The (0001) face of hexagonal Pt2 Si3 (P6<sub>3</sub>/mmc) (18.1 Å film) was studied in r2SCAN (remark: doubtful: it includes the strain energy of another functional's geometry), where its E<sub>surf</sub> equals 1.25 J/m2.
The (100) surface of SiGe (C2/m) (11.9 Å film, hydrogen-capped) was studied in PBEsol, where its electron affinity (EA) equals 3.57 eV.
cubic Ca1 Mg3 O4 (Pm-3m) was studied in MACE-MPA-0 (machine-learned potential), where its ΔE<sub>mix</sub> vs. Fm-3m CaO and Fm-3m MgO equals 133.5 meV/atom.
Tungsten replacing niobium (W<sub>Nb</sub>) in orthorhombic ordered Ta<sub>0.5</sub>Nb<sub>0.5</sub>Al<sub>3</sub> (Cmmm) (under -0.75% of biaxial strain in the (010) plane ({001} on the underlying tetragonal axes), 1 in 4) was studied in PBEsol, where its substitutional energy equals 1.17 eV.
Within PBEsol, the (001) face of orthorhombic B1 Pd3 (Pnma) (7.2 Å film) is found to have an E<sub>vac</sub> − E<sub>F</sub> of 5.01 eV.
trigonal Ge5 Si6 Sn1 (P3m1) was studied in PBEsol0, where its calculated width of the largest electronic gap close to E<sub>F</sub> equals 0.961 eV and its calculated energy gap between occupied and unoccupied states equals 0.961 eV.
Within r2SCAN, iodine replacing bromine (I<sub>Br</sub>) in tetragonal Bi2 Br1 O4 Y1 (P4/mmm) (1 in 4) is found to have a substitutional energy of 0.67 eV.
The (111) face of cubic Cu2 Ni1 (Fm-3m) (15.9 Å film) was studied in PBE, where its calculated band gap equals 0.00 eV.